Computed values

At the r²SCAN+rVV10 level, a CuInP2S6-type monolayer of CuInP2Se6 (at +2% biaxial strain, uniform polarization reversal at fixed lattice, starting with the dipole pointing up, s is the path length over all atoms) (remark: not checked against measurements) shows a relative energy at s = 0.24 Å of 19.1 meV per 10-atom cell, a relative energy at s = 0.49 Å of 61.4 meV per 10-atom cell, a relative energy at s = 0.75 Å of 107.4 meV per 10-atom cell, a relative energy at s = 1.07 Å of 143.2 meV per 10-atom cell, a relative energy at s = 1.34 Å of 151.3 meV per 10-atom cell and a relative energy at s = 1.59 Å of 151.1 meV per 10-atom cell.

At the hybrid DFT (HSE06) level, Hg on Hf's site in monoclinic HfO2 (P21/c) (charge -1, spin 1/2, about C1 symmetry, nucleus: O with 2 Hf at 2.06 to 2.08 Å and 1 Hg at 2.21 Å, with the most spin) shows a spin-up minus spin-down p occupation in the atom's PAW sphere of 0.324 electrons.

At the DFT (r2SCAN) level, AlSb (F-43m) with Be on 3.12% of the Al sites (5.4×10²⁰ cm⁻³) (periodic array of neutral dopants, at the undoped r2SCAN+rVV10 lattice, no spin-orbit coupling) (remark: the same calculation in HSE06 missed its lab check) shows a m_opt (pristine host, rigid-band model, equal hole density) of 0.417 m0 and a bare plasma frequency ωp of the pristine host under rigid-band p-type doping to the same carrier density of 1.33 eV.

According to r²SCAN-D4/SMD//B3LYP-D4, the aqueous cleavage of the Si-Si bond of SiF3-SiH2BH3⁻ (a cluster model of boron-doped silicon) by HF (3 further explicit waters, etchant at 1 mol/L) (remark: this method missed its lab check) has a ΔG(separated reactants → reactant complex) at 25 °C of 24.3 kJ mol⁻¹ and a G_rel of the product complex (25 °C, reference: infinitely separated reactants) of -95.3 kJ mol⁻¹.

According to ωB97M-V/SMD//B3LYP-D4, H₂O₂/F⁻ oxidation of the Si-Si bond in the silicon cluster model Si(SiH₃)₃-SiH₃, in water (1 mol dm⁻³ preassociated etchant, 3 further water molecules treated explicitly, oxidation in more than one elementary step) (remark: this method missed its lab check) has a ΔG(separated reactants → reactant complex) at 25 °C of 22.7 kJ mol⁻¹, a G(intermediate) − G(separated reactants) at 25 °C (bond cleaved, no new bond in its place) of 32.5 kJ mol⁻¹, a Gibbs energy of the second transition state relative to the separated reactants (2 Si-O bonds form, O-O breaks and H transfer, 25 °C) of 86.8 kJ/mol and a G_rel of the product complex (25 °C, reference: infinitely separated reactants) of -455.1 kJ mol⁻¹.

At the ωB97M-V/C-PCM//B3LYP-D4 level, the aqueous cleavage of the Sn-N bond of SnF3-NHSn(OH)3 (a cluster model of the oxidised surface of a nitride of Sn) by H3PO4 (3 further explicit waters, etchant at 1 mol/L, a path on which the metal first binds the new group) (remark: this method missed its lab check; the change with temperature is unreliable; the metal has fewer neighbors than in many solids, so may react far more easily than its film; the metal may hold too few waters; ωB97M-V's barriers on metals are below measured ones; forms with a further bridge, which can be much lower, were left out) shows a log10 of the Eyring rate constant per bond (s⁻¹) at 80 °C and 1 M etchant of 0.8 and a log10 of the Eyring rate constant per bond (s⁻¹) at 160 °C and 1 M etchant of 2.9.

According to DFT (r2SCAN), Al on Ga's site next to a vacancy of O in beta-Ga2O3 (C2/m) (on the O site with 3 Ga neighbours at a mean 1.91 Å and the Ga site with 6 O neighbours at a mean 2.00 Å, net spin 1 μB at charge +1 and 0 μB at charge 0, in a metastable form at charge 0) (remark: one charge is never the lowest (negative U); the pair isn't bound at some charges; this method missed its lab check) has a transition level ε(+1/0) measured from the VBM of 1.92 eV and a transition level ε(+1/0) measured down from the CBM of 1.10 eV.

According to LC-ωPBE-D3(BJ)/SMD//B3LYP-D4, the aqueous cleavage of the Si-O bond of Si(OH)2-O in the ring Si(OH)2O(SiH2O)4 (a cluster model of SiO2) by two HF (microsolvated by 3 additional H2O, c(preassociated etchant) = 1 mol/L, associative path) (remark: this method missed its lab check; in ωB97M-V/SMD it lies below a neighboring minimum, so is no barrier from that side; a structure keeps a stray imaginary mode) has a ΔG‡ for Si-O bond cleavage via TS3 measured from the separated reactants at 25 °C of 40.9 kJ mol⁻¹.

According to RPBE//rev-vdW-DF2, the reaction Ru(C2H5)Cp(CO)2* + O* → Ru(C2H5)Cp(CO)* + CO2* on Ru(10-11) (remark: this method puts whole depositions too far uphill; a bond is so stretched that an adsorbate may be little more than its pieces) has an energy of reaction with all species adsorbed separately of 0.00 eV.

At the r²SCAN+rVV10 level, wurtzite AlN with Li on 8.33% of the cation sites and Ti on 16.7% of the cation sites (stress-free, one quasi-random Al36Ti8Li4N48 cell, uniform polarization reversal through the layered hexagonal structure) shows a volume per cation site at the transition state of 20.32 Å3, a lattice parameter ratio c/a of the transition-state structure of 1.315 and a computed E_gap (at the transition state) of 1.4 eV.

According to TASK on r²SCAN geometries, Te-site-doped CdTe (F-43m) with 2.3×10²⁰ As atoms per cm³ (1.56% of that sublattice) (ordered doping with neutral centers, lattice parameters constrained to undoped r2SCAN+rVV10 values, excluding spin-orbit coupling) (remark: the same calculation in HSE06 missed its lab check) has an absorption-edge blueshift of 0.104 eV, an optical (conductivity) effective mass of holes of 0.657 m0 and an intraband plasma frequency of 0.688 eV.

At the optB88-vdW//rev-vdW-DF2 level, CH on Al/Co-terminated CoAl(110) with 3.3 preadsorbed Al(CH₃) per nm² (surface cell area 0.91 nm²) (remark: the same calculation in rev-vdW-DF2 missed its lab check on clean surfaces) shows a formation energy ΔEf with respect to gaseous CH₄ and H₂ of 0.94 eV and an adsorption energy penalty vs. the clean surface (positive = weaker binding) of 0.01 eV.

According to rev-vdW-DF2, the SiHCl₂–Cl bond-breaking step SiHCl₃* → SiHCl₂* + Cl* on Si-terminated t-MoSi₂(112) with 8.1 CO nm⁻² preadsorbed (surface cell area 1.24 nm²) (remark: the layer has a lower arrangement that the search missed; the barrier may be too high, as the path starts above the reactants' lowest state; the surface itself rearranges; counts from the reactant's rearranged layer; the top may be too high, as its layer is in a higher form than the reactant's; may include a further rebuilding of the surface; a lower path, on which other bonds change too, may exist) has a Si-Cl bond length in the transition state (breaking bond) of 2.33 Å, an abs(ν_imag) at the TS, rigid slab of 114 cm⁻¹, a q_Bader(ads) at the TS of -0.17 e and a zero-point energy correction to the forward activation energy of -0.03 eV.

According to r²SCAN+rVV10, one He atom in GeSe glass (most favorable site in one cell, center to nearest glass atom 3.56 Å before insertion, shortest contact after insertion 3.56 Å for He–Se) (remark: not checked against measurements; a learned potential made the glass) has a solution energy (relative to the free gas, negative if bound) of -0.03 eV and a ΔZPE of dissolution of 0.02 eV.

At the optB88-vdW//rev-vdW-DF2 level, surface Mo–N(CH₃)₂ bond scission, Mo(N(CH₃)₂)4* → Mo(N(CH₃)₂)3* + N(CH₃)₂*, on Mo(110) with 11.4 preadsorbed Si per nm² (surface cell area 1.75 nm²) (remark: the same calculation in rev-vdW-DF2 missed its lab check on clean surfaces' barriers; includes a transfer of charge that depends on the cell, and is probably overstated; the surface itself rearranges; DFT didn't follow the whole path) shows an activation barrier relative to the adsorbed reactant of 0.35 eV.

According to r²SCAN+rVV10, a free-standing (101) slab of tetragonal (P42/nmc) Hf₀.₅Zr₀.₅O₂ with 6 cation layers (indexed on the 3.6 × 3.6 × 5.2 Å cell, Hf and Zr in alternate planes, clean, 2 Dy-for-Hf substitution and 1 O vacancy per surface cell of 45 Å², dopants in the middle layers) (remark: not checked against measurements; the doped film is only metastable) has an average bond-vector change from doping in the 1-from-surface cation layer, both-face mean of 0.20 Å, an average bond-vector change from doping in the 2-from-surface cation layer, both-face mean of 0.28 Å and an average bond-vector change from doping in the 3-from-surface cation layer, both-face mean of 0.22 Å.

At the harmonic transition-state theory on RPBE//rev-vdW-DF2 level, SiH₃SiH(ads) → SiH₃(ads) + SiH(ads) on ZrSi₂(021) (Si termination, axis order c < a < b) (remark: a bond is so stretched that an adsorbate may be little more than its pieces; the barrier may be far too high, as the path may not begin at the reactant's lowest pose; the path may not begin at the reactant's pose) shows a log10 of the rate constant of the forward reaction in s⁻¹ at 200 °C of 8.4, a log10 of the rate constant of the forward reaction in s⁻¹ at 300 °C of 9.3 and a log10 of the rate constant of the forward reaction in s⁻¹ at 400 °C of 9.8.

According to harmonic transition-state theory on optB88-vdW//rev-vdW-DF2, H₂O* + O* → 2 OH* on the Rh(100) surface (remark: the same calculation in rev-vdW-DF2 missed its lab check on barriers; the saddle is mainly another motion than the bond's breaking) has a log10 of the forward rate constant in site⁻¹ s⁻¹ at 200 °C and unit coverages of 11.6, a log10 of the forward rate constant in site⁻¹ s⁻¹ at 300 °C and unit coverages of 11.4 and a log10 of the forward rate constant in site⁻¹ s⁻¹ at 400 °C and unit coverages of 11.2.

According to optB88-vdW//rev-vdW-DF2, the reaction Ni(iPr-amd)2* → Ni(iPr-amd)* + iPr-amd* on Al-terminated Ni2Al3(10-11) (iPr-amd: N,N'-diisopropylacetamidinate) (remark: the same calculation in rev-vdW-DF2 missed its lab check) has an activation barrier relative to the adsorbed reactant of 0.56 eV and an apparent activation energy relative to the gas-phase reactant of -4.84 eV.

At the DFT (r2SCAN) level, Ag incorporated on the Ti sublattice (Ag_Ti) in antiferrodistortive SrTiO₃ (in the q = +1 charge state) (remark: metastable, as the same atoms form a lower defect) shows a mean Bader charge per atom for 6 O atoms lying 2.0 Å from the defect center of -1.13 e, a mean Bader charge per atom for 8 Sr atoms lying 3.4 Å from the defect center of 1.63 e, a Bader charge of one Ti atom 4.0 Å from the defect center of 2.29 e and a mean Bader charge per atom for 2 O atoms lying 4.5 Å from the defect center of -1.28 e.

At the r²SCAN+rVV10 level, the reaction N-SiMe(NMe2)2* + NH3 → N-SiMe(NH2)(NMe2)* + HNMe2 (co-reactant's ligand exchange; following N-H* + SiMe(NMe2)3 → N-SiMe(NMe2)2* + HNMe2; the grafted Si is bonded to one NH of the surface) on β-Si₃N₄(0001) functionalized with 6.0 NH₂ and 6.0 NH per square nanometer (1.50 nm² supercell) shows a post-reaction bond distance R(Si-N) of the newly formed bond of 1.72 Å.

According to r²SCAN+rVV10, the etch step (*C)2(*CH)CH + H2O(g) → (*C)2CH(OH) + *CH2 (H2O breaking the C-C dimer bond) on (2×1)-reconstructed diamond(100), dimer atoms each terminated by one H (1.01 nm² surface cell) (remark: charges from the smooth valence density) has a net Bader charge on the atoms originating from the gas, with the products adsorbed of -0.46 e.

At the r²SCAN+rVV10 level, the reaction Ge2H6(g) → Ge2H5* + H* (dissociative adsorption) at the two atoms of the upper terrace's last dimer (bare Si and bare Si) on clean Si(001)-(2×1) terraces separated by rebonded SB steps (4.73 nm² surface cell) (remark: not checked against measurements; the steps were kept buckled, though a level form with spins is lower in some methods) shows an E_ads of the unreacted molecule (negative = bound) of -0.74 eV and a reaction energy with the separated reactants as the zero of energy, to the product of -2.44 eV.

According to DFT (r2SCAN), the bound S–vacancy pair, with the vacancy on the Si site, in TaSi₂ (P6₂22) (S with 5 Ta and 7 Si neighbors, incl. vacancy formation, μ_S from H₂S with H₂ released, μ_Si from pure Si) (remark: not checked against measurements) has an E_sol (no ZPE) of 1.20 eV and a ZPE-corrected solution energy of 1.12 eV.